Calculated properties

Calculations on the Mg_Si–Be_Si center in 4H-silicon carbide (4H polytype, charge 0, spin 1, on the hexagonal site of Si and the hexagonal site of Si, about C1 symmetry, nucleus: C with 3 Si at 1.86 to 1.90 Å, 5.52 Å from the atom with the most spin) with PBEsol on HSE06 geometries (remark: may be spin-contaminated) yield an isotropic ¹³C hyperfine coupling a of -1.49 MHz, an axial ¹³C hyperfine coupling b (A∥ = a + 2b) of -1.10 MHz and a net spin on the atom (in its Voronoi cell) of -0.016 electrons. Calculations on the Mg_C–B_C center in C (carbon) [Fd3̄m] (charge 0, spin 1/2, about Cs symmetry, nucleus: C with 4 C at 1.50 to 1.56 Å, 1.5 Å from the atom with the most spin, mean of 2 alike) with r²SCAN on HSE06 geometries (remark: in a test radical the isotropic part was over 25% off the all-electron value) yield an isotropic ¹³C hyperfine coupling a of -13.0 MHz and an axial ¹³C hyperfine coupling b (A∥ = a + 2b) of 2.47 MHz.